First-principles data

GGA-PBEsol run on C (space group Fd-3m, No. 227), interstitial Ti atom, in the lowest-energy configuration along its migration path (remark: the same calculation in r2SCAN missed its lab check) finished: lowest principal value of the elastic dipole (positive if it expands the crystal) (charge 0) = 21.8 eV, middle principal value of the elastic dipole (positive if it expands the crystal) (charge 0) = 21.8 eV, highest principal value of the elastic dipole (positive if it expands the crystal) (charge 0) = 126.5 eV
PBEsol at r2SCAN's lattice run on quartz (SiO2) (space group P3_221, No. 154), O-site N complexed with Si-site C, charge -1, C1 symmetry, local vibrational mode: the 2nd highest of 4, in a phonon gap (remark: its lab check passed, but had no case like this; the structure may be metastable in r2SCAN) finished: harmonic wavenumber = 982 cm-1
dielectric-dependent range-separated hybrid r2SCAN run on substitutional defect (CN)_Te in an unsupported 2H-MoTe2 monolayer (remark: such values missed their lab check) finished: transition level above valence band (+1/0) = 1.06 eV, transition level below conduction band (+1/0) = 0.85 eV, transition level relative to the vacuum level (+1/0) = -4.34 eV, transition level above valence band (0/-1) = 1.58 eV, transition level below conduction band (0/-1) = 0.32 eV, transition level relative to the vacuum level (0/-1) = -3.81 eV
r²SCAN run on wurtzite AlN, Al-site Ni, global-minimum configuration found for each charge state (remark: not checked against measurements) finished: lowest principal value of the elastic dipole (positive if it expands the crystal) (charge 0) = 1.6 eV, middle principal value of the elastic dipole (positive if it expands the crystal) (charge 0) = 1.6 eV, highest principal value of the elastic dipole (positive if it expands the crystal) (charge 0) = 2.2 eV
PBEsol ΔSCF on r2SCAN geometries run on amorphous Al2O3 layer between (001)-oriented TiN electrodes with an additional 5.2 oxygen atoms per square nanometre, O atom (bonded to 2 Al at 1.80 to 1.82 Å and 1 Ti at 1.91 Å; 2.5 Å from the defect's centre; 1.8 Å into the amorphous Al2O3 from the electrode's outer plane) at an O vacancy (1.9 Å into the amorphous Al2O3 from the electrode's outer plane) in a stack (remark: atoms' shifts narrowly missed their lab check; one small model of the interface; the stack has a lower, rebuilt form; the oxide's binding energies are probably too high) finished: core-level O 1s binding energy (from the Fermi level, calibrated to one measured line) = 530.59 eV
r2SCAN-D4//ωB97X-D3(BJ) run on gas-phase electron-impact dissociative ionization e + CrCl3 → CrCl2⁺ + Cl + 2e (remark: not checked against measurements) finished: thermochemical threshold energy at 0 K = 12.62 eV
HSE06 on r2SCAN geometries run on In-Zn-O in the amorphous phase (In:Zn at. ratio 1:5), Zn atom (neighbours O at 1.91, 1.94, 1.99 and 2.00 Å; nearest metal Zn at 2.88 Å; 5.05 Å from the defect) at an O vacancy (charge +1; the missing O was bonded to 4 Zn; nearest metals Zn at 1.9 Å, Zn at 1.9 Å, Zn at 2.0 Å, Zn at 2.1 Å and Zn at 3.5 Å) (remark: a learned potential made the glass; it may ionize in a larger cell; this form is never the stable one in HSE06) finished: net s spin on the atom (in its PAW sphere) = 0.004 electrons, net p spin on the atom (in its PAW sphere) = 0.005 electrons, net d spin on the atom (in its PAW sphere) = 0.002 electrons
r2SCAN+rVV10 run on La_Ba at the 180° (100) domain wall in tetragonal BaTiO3, a and b locked to those of SrTiO3, defect with q = +1 at (0, 0, 0) (non-polar parent cell, fractional), A_wall = 65 Å² per defect (remark: not checked against measurements; the defect partly reverses its neighbours; uncorrected for its images' field, which can attract the wall) finished: binding energy to the wall (positive if they attract) = 0.001 eV, size of its energy difference between the two domains = 0.000 eV
ωB97M-V//r2SCAN+rVV10 run on clean, unfunctionalized surface of amorphous Al2O3, full inhibitor layer of aniline (bound by aniline → C6H6N* + H*), surface cell area 1.11 nm², 2.7 molecules nm⁻² (remark: r2SCAN+rVV10 missed its lab check on layers' densities and losses; one patch of a glass that a learned potential made) finished: mean reaction energy per molecule = -1.56 eV, reaction energy of putting back the most weakly held molecule = -1.28 eV
r²SCAN run on Si-I, interstitial N atom complexed with an interstitial C atom, charge 0, Cs symmetry, local vibrational mode: the 4th highest of 6, shared by the defect's N and C finished: isotope shift of the harmonic wavenumber (¹⁵N in place of ¹⁴N at the defect's N) = -13.4 cm-1, isotope shift of the harmonic wavenumber (¹³C in place of ¹²C at the defect's C) = -15.4 cm-1
r²SCAN run on a CuInP2S6-type monolayer of CuInP2S6, at +4% biaxial strain, relaxed from a polar start, dipole pointing up (remark: not checked against measurements) finished: lattice constant = 6.359 Å, thickness between its outer atomic planes = 3.32 Å, out-of-plane 2D polarization (positive upward) = 4.610 pC/m, electrostatic potential step (vacuum above minus below) = 0.521 V, mean in-plane 2D stress (positive if tensile) = 2.99 N/m
PBE0-D3(BJ)//ωB97X-D3(BJ) run on gas-phase dissociative ionization e⁻ + Nb(OEt)2 → Nb(OEt)⁺ + OEt + 2 e⁻ (remark: not checked against measurements; a structure keeps a stray imaginary mode) finished: thermochemical threshold energy at 0 K = 11.02 eV